Simulation summary

Ba2ZnO2Br2 (#12) | r²SCAN | mean interatomic distance between barium and its 3 nearest neighbouring atoms 2.606 angstrom